Calculated properties

DD-r2SCAN predicts that vanadium substituting for Al in rhombohedral lanthanum aluminium oxide (space group R-3c, #167) (net magnetization 2 μB (q = 0), 3 μB (q = -1)) has a transition level above valence band (0/-1) of 4.69 eV and a transition level below conduction band (0/-1) of 1.56 eV. r2SCAN on PBEsol geometries gives O atoms dispersed at random in the lattice interstices of Ni3Al (trinickel aluminide) (space group Pm-3m, #221) (concentration of 2.9 per 100 lattice sites, magnetic moments initialized parallel) (remark: any ferromagnetism of this host is weak, and may not be real; this functional tends to overestimate metals' moments) a density of states at the Fermi level of 0.64 states/(eV atom). RPBE//rev-vdW-DF2 predicts that atomic C adsorbed on Ru(0001) precovered with 3.9 C per nm² (1.02 nm² cell) (remark: the same calculation in rev-vdW-DF2 missed its lab check on clean surfaces; the layer rearranges into a higher form than its reference, and a lower one may exist; the search may have missed a lower arrangement of the layer) has a formation energy (against CH4(g) and H2(g)) of 2.33 eV and a change in adsorption energy from the clean surface (positive if weaker) of 0.87 eV. r2SCAN+rVV10 on rev-vdW-DF2 geometries predicts that an ordered monolayer of the sulfonic acid C18H38O3S (R-SO3H → RSO3* + ½ H2, R = octadecyl) on bare Ir(111) (4.49 molecules per nm², 2 per cell) (remark: this kind of calculation missed its lab check; such changes were mostly too negative) has a change in work function on coating of -1.95 eV. PW6B95-D3(BJ)//ωB97X-D3(BJ) gives the gas-phase AlHF2 + SiH4 ligand-exchange product complex before dissociation into AlH2F and SiH3F (singlet spin state) (remark: not checked against measurements) an enthalpy at 298 K relative to the separated reactants of 7.9 kJ/mol. rev-vdW-DF2 predicts that the elementary step CCF3* + * → CCF2* + F* on Rh(100) (remark: not checked against measurements) has a reaction energy (each species adsorbed separately) of 0.08 eV. r2SCAN predicts that an O atom (neighbours Zn at 1.98 Å (which has 4 O), Zn at 1.98 Å (4 O), In at 2.18 Å (6 O), In at 2.18 Å (6 O)) in amorphous In-Zn mixed oxide with a molar In-to-Zn ratio of 1:5 (quenched, defect-free, sample ID 3) (remark: not checked against measurements; a learned potential made the glass) has an initial-state O 1s binding-energy shift (relative to its element's mean in the defect-free film) of 0.09 eV. r2SCAN on r2SCAN+rVV10 geometries predicts that a Br atom (bonded to Hf; Br-Hf 2.56 Å; one of 2 alike) of intact adsorbed HfBr4 on amorphous SiO2 with 2.1 OSiMe3 and 2.1 OH per nm² (coverage 0.69 per nm²) (remark: one small patch, and a learned potential made the glass; the surface is metastable, as it has a lower form) has a Bader charge of Br (ground state) of -0.62 e, a Bader charge of Br (with the core hole, counting its charge) of 0.09 e and an adsorbate's gain of Bader electrons with the core hole (which overstates the charge transfer) of 0.11. dielectric-dependent range-separated hybrid r2SCAN gives F_S + V_S (same atomic plane) in a free-standing 2H-WS2 ML (remark: such values missed their lab check) a transition level above valence band (+1/0) of 1.24 eV, a transition level below conduction band (+1/0) of 1.69 eV, a transition level relative to the vacuum level (+1/0) of -5.19 eV, a transition level above valence band (0/-1) of 2.27 eV, a transition level below conduction band (0/-1) of 0.66 eV and a transition level relative to the vacuum level (0/-1) of -4.16 eV. r2SCAN predicts that zb-AlN:Sr,Ti with Sr on 12.5% and Ti on 12.5% of cation sites (zero external stress, random alloy modelled by one Al36Sr6Ti6N48 SQS) (remark: not checked against measurements) has a lattice constant a of 4.540 Å. r2SCAN+rVV10 on rev-vdW-DF2 geometries predicts that an ordered monolayer of the phosphonic acid C11H23O3P (R-PO(OH)2 → RPO3H* + ½ H2, R = undec-10-enyl) on bare Cu(100) (4.51 molecules per nm², 2 per cell) (remark: this kind of calculation missed its lab check; such changes were mostly too negative) has a change in work function on coating of -0.59 eV. PBEsol predicts that O diffusion along the coincidence interface of Cu(001) with TiN(001) (13:9 coincidence cell, rotation angle 33.7°, TiN strained by 1.5% and 1.5%) (remark: the same calculation in r2SCAN missed its lab check; an idealized interface) has a segregation energy from its most stable site in bulk Cu (negative if bound) of -2.00 eV. rev-vdW-DF2 in Quantum ESPRESSO on VASP's geometries predicts that a bilayer of MoSiGeN4 (N-Si-N-Mo-N-Ge-N from the bottom) on WSi2N4 midway between AbBcBbA BaAcAaB and AbBcBbA CbBaBbC stacking (anion positions in capital letters, lowest plane first, strained to remove the lattice mismatch) (remark: not checked against measurements) has an energy relative to AbBcBbA BaAcAaB stacking of 36.15 meV per unit cell. r2SCAN ΔSCF on r2SCAN+rVV10 geometries gives a C atom (in C5H13O2Si; bonded to 3 H and O; one of 2 alike) of reacted Si(nPr)(OMe)3 (split into C5H13O2Si (on W) and CH3O (on W)) on bare W(110) (coverage 0.67 per nm²) (remark: its lab check passed, but had no case like this; other products may be lower) a core-level C 1s binding energy (from the Fermi level, calibrated to one measured line) of 286.36 eV. r2SCAN gives the antipolar Pbca phase of ZrO2 with Sr substituted on 6.25% of the cation sites and 3.12% of the O sites vacant for charge compensation (on a (111) polar-phase template at +2% epitaxial strain, in its own energetically favored orientation, one Zr30Sr2O62 quasirandom configuration) (remark: not checked against measurements) a shortest edge of the pseudocubic cell of 5.119 Å, a middle edge of the pseudocubic cell of 5.189 Å and a longest edge of the pseudocubic cell of 5.332 Å. PBEsol on rescaled r2SCAN geometries predicts that the pair of off-center substitutional F atoms on Al sites in Al (aluminium) (space group Fm-3m, #225) (108-site cell, d = 2.27 Å (sites 3.99 Å apart), 2 host neighbours in common, CN(F–Al) = 3 for each F) (remark: the same calculation in r2SCAN missed its lab check on indium's pairs in Cu and Ag; may include binding to the vacancy beside F; the interaction reaches far, so further shells and periodic images may matter) has a binding energy (positive if they attract) of 0.360 eV.